Simulation summary

## NbCo2 in I4/mmm
r²SCAN+rVV10 results
magnetic moment: 1.00 μB per atom

## Sc4N in No. 12
r²SCAN results
remark: the magnetic order is undecided
magnetic moment: 0.31 μB per atom

## Sc2(SeO3)3 in No. 176
r²SCAN+rVV10 results
magnetic moment: 0.00 μB per atom

## LaMn3AlN4 in P4/mmm
r²SCAN results
magnetic moment: 0.00 μB per atom

## TiTcO4 in I41md
HSE results
magnetic moment: 0.00 μB per atom

## MgTaO in P-3m1
r²SCAN results
magnetic moment: 0.00 μB per atom

## Mg4HgO5 in R-3m
r²SCAN+rVV10 results
magnetic moment: 0.00 μB per atom

## Au2InSn2Si3 in No. 164
r²SCAN results
magnetic moment: 0.00 μB per atom

## BaIrTe3 in No. 63
r²SCAN results
magnetic moment: 0.00 μB per atom

## Ca3AlAs3 in Cmce
r²SCAN results
magnetic moment: 0.00 μB per atom

## CaPd5C3 in P-3
r²SCAN results
remark: the magnetic order is undecided
magnetic moment: 0.04 μB per atom

## SrPbLa2Ni2Ru2O12 in No. 2
r²SCAN results
remark: the magnetic order is undecided
magnetic moment: 0.00 μB per atom

## LuMoO3 in No. 63
r²SCAN results
remark: the magnetic order is undecided
magnetic moment: 0.00 μB per atom

## Zn3RuO5 in No. 51
r²SCAN results
magnetic moment: 0.00 μB per atom

## AuGaSiF6 in No. 2
r²SCAN results
magnetic moment: 0.00 μB per atom

## Co3Bi in No. 147
r²SCAN+rVV10 results
remark: the magnetic order is undecided
magnetic moment: 1.36 μB per atom

## NdTh2Sb3Te in No. 9
r²SCAN+rVV10 results
remark: 4f moments left out
magnetic moment: 0.00 μB per atom

## BaMnO2 in C2/c
r²SCAN results
magnetic moment: 0.00 μB per atom

## LiAlCl4 in No. 14
r²SCAN0 results
magnetic moment: 0.00 μB per atom

## FeRu4Si in No. 187
r²SCAN results
magnetic moment: 0.00 μB per atom

## Ga2Se in No. 164
r²SCAN+rVV10 results
magnetic moment: 0.00 μB per atom

## YFeIr in P4122
r²SCAN results
magnetic moment: 0.88 μB per atom

## Sr2CuO3 in No. 71
r²SCAN+U results
magnetic moment: 0.00 μB per atom

## Be2TeSe in No. 129
r²SCAN+rVV10 results
magnetic moment: 0.00 μB per atom

## Cu4HfO4 in No. 91
r²SCAN results
magnetic moment: 0.00 μB per atom

## SrV3Si2 in No. 12
r²SCAN results
magnetic moment: 0.01 μB per atom

## PuCuHg in No. 123
r²SCAN results
magnetic moment: 0.00 μB per atom

## TiTaBO6 in No. 113
r²SCAN results
magnetic moment: 0.00 μB per atom

## Ba2Al2Se5 in No. 15
r²SCAN+rVV10 results
magnetic moment: 0.00 μB per atom

## MgWMo2Se6 in P-1
r²SCAN+rVV10 results
remark: the magnetic order is undecided
magnetic moment: 0.02 μB per atom

## Ag2SiO5 in No. 88
r²SCAN results
magnetic moment: 0.00 μB per atom

## Mg2InC in P21/m
r²SCAN results
magnetic moment: 0.00 μB per atom